| formula | system | functional | remark | length of the shortest adsorbate-to-surface Si-Al bond [Å] | length of the shortest adsorbate-to-surface Cl-Al bond [Å] | largest change in Si-Cl bond length on adsorption [Å] | largest change in Si-H bond length on adsorption [Å] |
|---|---|---|---|---|---|---|---|
| SiHCl₃ on the bare aluminum (111) surface | non-dissociative adsorption, θ = 0.91 nm⁻² | r²SCAN+rVV10 | partly dissociated, with a bond stretched by over 18%; at best metastable, as a reacted form is lower in r2SCAN+rVV10 | 2.52 | 2.31 | 0.474 | 0.015 |